When rhombohedral barium stannate (R-3c) (lattice parameters set to PbSnO3 values) is calculated with r²SCAN (remark: doubtful: this method may have relaxed the cell to another structure than the given one), the wavenumber of the lowest-lying optical phonon at the Brillouin zone centre (negative if imaginary) is 143.7 1/cm. When tetragonal ScBiS (P4/nmm) is calculated with GGA-PBEsol (remark: doubtful), the wavenumber of the lowest-lying optical phonon at the Brillouin zone centre (negative if imaginary) is -93.08 1/cm. We ran r2SCAN+SOC on RbKS5 (Cm) (at 3 GPa) and found that its calculated Eg (direct) is 1.552 eV. When Cd2Sn2SSe3 (P3m1) is calculated with r²SCAN, the electron effective mass is 0.70 m0. We ran LDA (VWN) on trigonal HfMoS3Te (P3m1) (at a pressure of 1 GPa) and found that its electronic DOS in a window of about ±0.2 eV centered on the Fermi energy is 0.630 states/eV per atom. We ran WC on Ba2ScAgO4 (P4/mmm) and found that its formation energy is -2.55 eV/atom. We ran HISS on tetragonal Sc3Ir2Ga (P4/mmm) (remark: without LO-TO splitting) and found that its highest optical phonon frequency at Γ is 342 1/cm. When CaS2 (C2/c) is calculated with r2SCAN+D3(BJ)-ATM, the calculated VBM–CBM gap is 1.52 eV. When orthorhombic ordered Zr0.5Hf0.5N (Pmmn) is calculated with LDA (VWN), the electronic DOS in a window of about ±0.2 eV centered on the Fermi energy is 0.307 states/eV per atom. We ran DFT-LDA on trigonal Pb4S3SeTe4 (P3m1) (remark: doubtful: it includes the strain energy of another functional's geometry) and found that its formation energy is -0.01 eV/atom. When orthorhombic WHfSi2 (Imm2) is calculated with GGA-PBEsol (remark: without LO-TO splitting), the highest optical phonon frequency at Γ is 413 1/cm. When orthorhombic HfNbN2 (Pmm2) is calculated with WC, the electronic DOS in a window of about ±0.2 eV centered on the Fermi energy is 0.551 states/eV per atom and the mean Fermi velocity ⟨vF⟩ is 3.288 10⁵ m/s. We ran TPSSh on cubic PbZn3Te4 (P-43m) and found that its calculated Eg (direct) is 1.699 eV. When orthorhombic ordered Hf0.5Ti0.5N (Pmma) (lattice parameters set to HfMoN2 values) is calculated with r²SCAN, the mean nearest-neighbor separation is 2.212 Å and the avg. NN distance at the Ti site (6 neighbors) is 2.216 Å. We ran r2SCAN0 on YSc3O8 (Cm) (+1.6% biaxial strain in the (010) plane, other dimensions held) and found that its calculated VBM–CBM gap is 6.30 eV. We ran TPSS on Cd2HgZnSe4 (Cm) (-0.8% biaxial strain in the (001) plane) and found that its calculated VBM–CBM gap is 0.36 eV. We ran vdW-DF3-opt1 on CaMg2PAs (P3m1) and found that its K0 is 57 GPa. We ran GAM on BiYF6 (Fm-3m) and found that its orientationally averaged effective hole mass (harmonic average) is 0.832 m0. When orthorhombic NbAu (Pmma) is calculated with GGA-PBEsol, the electrical resistivity at 300 K is 16.8 uOhm cm. We ran OFR2 on Hf3TiGe2 (Fmm2) and found that its calculated VBM–CBM gap is 0.00 eV. When monoclinic Zr2WTiSi4 (Pm) is calculated with HSE (remark: doubtful: it includes the strain energy of another functional's geometry), the formation energy is -0.65 eV/atom. When cubic MgTi2O4 (+1% equibiaxial strain in (110)) is calculated with DFT-LDA, the electronic DOS in a window of about ±0.4 eV centered on the Fermi energy is 0.577 states/eV per atom, the energy relative to the unstrained structure is 1.820 meV atom⁻¹ and the mean in-plane stress (negative in compression) is 2.724 GPa. We ran PBEsol+DMFT on Ti2CuAl3 (P2/m) and found that its largest persistent d-electron local moment in the paramagnet is 0.162 Bohr magnetons, its maximum instantaneous local moment of a d shell is 1.663 Bohr magnetons and its m*/m_band is 1.175. When tetragonal CaWSe4 (I41/a) is calculated with PET-MAD-S 1.6 (machine-learned potential), the Voigt–Reuss–Hill shear modulus is 14.13 GPa, the isotropic Young's modulus in the Voigt–Reuss–Hill (VRH) scheme is 37.75 GPa, the c11 is 66.40 GPa, the c12 is 29.22 GPa, the c13 is 27.88 GPa and the c33 is 47.01 GPa.